Computed values

YIn(AsO₄)₂ (space group I4̄m2) | a search for hops corrected in HSE06 (with a learned potential, which alone relaxed some or all structures) | migration barrier for interstitial Cu along the easiest path, by HSE06: 0.24 eV
MgGa2GeN4 (space group Pmn21), ion: Cu, by: interstitial, directions: 1 | HSE06 (on a learned potential's structures, which DFT didn't relax again where its forces were small, with any size correction from that potential's own relaxations, and in HSE06's lattice) | migration barrier for interstitial Cu along the easiest path, by HSE06: 0.291 eV
CaGa₂O₄ (space group Fd3̄m) | HSE06 (on a learned potential's structures, which DFT didn't relax again where its forces were small, with any size correction from that potential's own relaxations, and in HSE06's lattice) | migration barrier for interstitial Cu along the easiest path, by HSE06: 0.462 eV
Cr₂SnTeO₈ (space group Cmmm) | HSE06 (on a learned potential's structures, which DFT didn't relax again where its forces were small, with any size correction from that potential's own relaxations, and in HSE06's lattice) (remark: here with no correction for the supercell's size) | migration barrier for interstitial Cu along the easiest path, by HSE06: 1.202 eV
Ba₂Bi₂O₅ (space group P2₁/c) | HSE06 (on a learned potential's structures, which DFT didn't relax again where its forces were small, with any size correction from that potential's own relaxations, and in HSE06's lattice) | migration barrier for interstitial Cu along the easiest path, by HSE06: 0.705 eV
CaTa₂O₆ (space group Pnma) | HSE06 (on a learned potential's structures, which DFT didn't relax again where its forces were small, with any size correction from that potential's own relaxations, and in HSE06's lattice) | migration barrier for interstitial Cu along the easiest path, by HSE06: 1.199 eV
pyrochlore Nd₂Zr₂O₇ | a search for hops corrected in HSE06 (with a learned potential, which alone relaxed some or all structures) | migration barrier for interstitial Cu along the easiest path, by HSE06: 1.395 eV
cubic SrTiO3 (space group Pm-3m) | HSE06 (on a learned potential's structures, which DFT didn't relax again where its forces were small, with any size correction from that potential's own relaxations, and in HSE06's lattice) | migration barrier for interstitial Cu along the easiest path, by HSE06: 1.268 eV
In2Ge2O7 (space group Fd-3m), ion: Cu, by: interstitial, directions: 1 | a search for hops corrected in HSE06 (with a learned potential, which alone relaxed some or all structures) (remark: here with no correction for the supercell's size) | migration barrier for interstitial Cu along the easiest path, by HSE06: 1.476 eV
beta-cristobalite SiO₂ (space group I4̄2d) | HSE06 (on a learned potential's structures, which DFT didn't relax again where its forces were small, with any size correction from that potential's own relaxations, and in HSE06's lattice) (remark: here with no correction for the supercell's size) | migration barrier for interstitial Cu along the easiest path, by HSE06: 0.184 eV
melilite-type Sr₂MnSi₂O₇ | HSE06 (on a learned potential's structures, which DFT didn't relax again where its forces were small, with any size correction from that potential's own relaxations, and in HSE06's lattice) (remark: here with no correction for the supercell's size) | migration barrier for interstitial Cu along the easiest path, by HSE06: 0.97 eV
CaBiO₃ (space group R3), ion: Cu, by: interstitial, directions: 1 | a search for hops corrected in HSE06 (with a learned potential, which alone relaxed some or all structures) | migration barrier for interstitial Cu along the easiest path, by HSE06: 0.674 eV
Ba₃Nb₄O₁₂ (space group P4/mmm), ion: Cu, by: interstitial, directions: 1 | a search for hops corrected in HSE06 (with a learned potential, which alone relaxed some or all structures) (remark: here with no correction for the supercell's size) | migration barrier for interstitial Cu along the easiest path, by HSE06: 0.314 eV
Fe₂TiO₅ (space group C2/c) | a search for hops corrected in HSE06 (with a learned potential, which alone relaxed some or all structures) (remark: here with no correction for the supercell's size) | migration barrier for interstitial Cu along the easiest path, by HSE06: 0.335 eV
cubic BaZrO₃ (space group Pm3̄m), ion: Cu, by: interstitial, directions: 1 | a search for hops corrected in HSE06 (with a learned potential, which alone relaxed some or all structures) | migration barrier for interstitial Cu along the easiest path, by HSE06: 1.31 eV
NbV₃O₈ (space group Cm) | HSE06 (on a learned potential's structures, which DFT didn't relax again where its forces were small, with any size correction from that potential's own relaxations, and in HSE06's lattice) (remark: here with no correction for the supercell's size) | migration barrier for interstitial Cu along the easiest path, by HSE06: 0.366 eV